Computed values

We ran binary-encounter-Bethe (BEB) theory on Hartree-Fock orbitals with an ωB97M-V threshold on gaseous Si(OMe)3(OAc) (name: (acetato)trimethoxysilane) (remark: not checked against measurements) and found that its maximum total electron ionization cross section σ_max is 21.2 Å² and its electron energy E_max at peak ionization cross section is 89 eV.
When gaseous TiCl2(OtBu) (name: (tert-butoxo)dichlorotitanium) is calculated with binary-encounter-Bethe (BEB) theory on Hartree-Fock orbitals with an ωB97M-V threshold (remark: not checked against measurements; Hartree-Fock's electronic state may differ from DFT's), the maximum total electron ionization cross section σ_max is 21.0 Å² and the electron energy E_max at peak ionization cross section is 76 eV.
When gaseous Rh(SiH3) (name: (silyl)rhodium) is calculated with binary-encounter-Bethe (BEB) theory on Hartree-Fock orbitals with an ωB97M-V threshold (remark: not checked against measurements; Hartree-Fock's electronic state may differ from DFT's), the maximum total electron ionization cross section σ_max is 10.3 Å² and the electron energy E_max at peak ionization cross section is 65 eV.
We ran binary-encounter-Bethe (BEB) theory on Hartree-Fock orbitals with an ωB97M-V threshold on gaseous Mo(CF3)F5 (name: pentafluoro(trifluoromethyl)molybdenum) (remark: not checked against measurements; Hartree-Fock's electronic state may differ from DFT's) and found that its maximum total electron ionization cross section σ_max is 11.7 Å² and its electron energy E_max at peak ionization cross section is 129 eV.
We ran binary-encounter-Bethe (BEB) theory on Hartree-Fock orbitals with an ωB97M-V threshold on gaseous MgBr(NH2) (name: amidobromomagnesium) (remark: not checked against measurements) and found that its maximum total electron ionization cross section σ_max is 9.57 Å² and its electron energy E_max at peak ionization cross section is 62 eV.
We ran binary-encounter-Bethe (BEB) theory on Hartree-Fock orbitals with an ωB97M-V threshold on gaseous NiO2 (name: nickel dioxide) (remark: not checked against measurements; Hartree-Fock's electronic state may differ from DFT's; a ground state's spin is unsure) and found that its maximum total electron ionization cross section σ_max is 5.31 Å² and its electron energy E_max at peak ionization cross section is 110 eV.
We ran binary-encounter-Bethe (BEB) theory on Hartree-Fock orbitals with an ωB97M-V threshold on gaseous Ti(NMe2)2 (name: bis(dimethylamido)titanium) (remark: not checked against measurements; Hartree-Fock's electronic state may differ from DFT's) and found that its maximum total electron ionization cross section σ_max is 19.9 Å² and its electron energy E_max at peak ionization cross section is 74 eV.
We ran binary-encounter-Bethe (BEB) theory on Hartree-Fock orbitals with an ωB97M-V threshold on gaseous [InH3]2 (name: indium trihydride dimer) (remark: not checked against measurements) and found that its maximum total electron ionization cross section σ_max is 10.1 Å² and its electron energy E_max at peak ionization cross section is 72 eV.
We ran binary-encounter-Bethe (BEB) theory on Hartree-Fock orbitals with an ωB97M-V threshold on gaseous SiHMe(OEt) (name: ethoxohydrido(methyl)silicon) (remark: not checked against measurements) and found that its maximum total electron ionization cross section σ_max is 13.2 Å² and its electron energy E_max at peak ionization cross section is 74 eV.
When gaseous BCl3(OMe2) (name: trichloro(dimethyl ether)boron) is calculated with binary-encounter-Bethe (BEB) theory on Hartree-Fock orbitals with an ωB97M-V threshold (remark: not checked against measurements), the maximum total electron ionization cross section σ_max is 17.7 Å² and the electron energy E_max at peak ionization cross section is 75 eV.
When gaseous CF3CH2CH3 (name: 1,1,1-trifluoropropane) is calculated with binary-encounter-Bethe (BEB) theory on Hartree-Fock orbitals with an ωB97M-V threshold, the maximum total electron ionization cross section σ_max is 9.21 Å².
When gaseous CHF2 (name: difluoromethyl radical) is calculated with binary-encounter-Bethe (BEB) theory on Hartree-Fock orbitals with an ωB97M-V threshold, the maximum total electron ionization cross section σ_max is 3.93 Å².
When gaseous SiOCl (name: chlorooxosilicon) is calculated with binary-encounter-Bethe (BEB) theory on Hartree-Fock orbitals with an ωB97M-V threshold, the maximum total electron ionization cross section σ_max is 7.01 Å².
We ran binary-encounter-Bethe (BEB) theory on Hartree-Fock orbitals with an ωB97M-V threshold on gaseous GeF2Br2 (name: dibromodifluorogermane) (remark: not checked against measurements) and found that its maximum total electron ionization cross section σ_max is 11.0 Å² and its electron energy E_max at peak ionization cross section is 78 eV.
When gaseous Ta(NEt2)3 (name: tris(diethylamido)tantalum) is calculated with binary-encounter-Bethe (BEB) theory on Hartree-Fock orbitals with an ωB97M-V threshold (remark: not checked against measurements; Hartree-Fock's electronic state may differ from DFT's), the maximum total electron ionization cross section σ_max is 45.2 Å² and the electron energy E_max at peak ionization cross section is 72 eV.
We ran binary-encounter-Bethe (BEB) theory on Hartree-Fock orbitals with an ωB97M-V threshold on gaseous SbBr2 (name: antimony dibromide) (remark: not checked against measurements) and found that its maximum total electron ionization cross section σ_max is 12.5 Å² and its electron energy E_max at peak ionization cross section is 58 eV.